Computed values

We ran DFT (r2SCAN) on GaNiPdTi (F4̄3m) and found that its unit-cell parameter a is 6.042 Å.
When Sn substituting for Ga (site 2 of 3) in Ca2Au3Ga4Al (C222) (1 in 12) is calculated with DFT (r2SCAN), the unit-cell parameter a is 5.902 Å, the b lattice parameter is 5.920 Å, the lattice parameter c is 11.53 Å, the average bond length at the dopant site (8 nearest neighbors) is 2.871 Å and the change in average atomic volume is 1.441 %.
When Li incorporated on the Cu sublattice (LiCu) in CoFeCuGe₂ (Pmma) (25% Li) is calculated with DFT (r2SCAN), the unit-cell parameter a is 4.900 Å, the b lattice parameter is 3.885 Å, the lattice parameter c is 6.583 Å, the average bond length at the dopant site (12 nearest neighbors) is 2.587 Å and the change in average atomic volume is -0.088 %.
When CdMgSeTe (Cc) is calculated with hybrid DFT (HSE06), the unit-cell parameter a is 8.876 Å, the b lattice parameter is 8.874 Å and the lattice parameter c is 7.675 Å.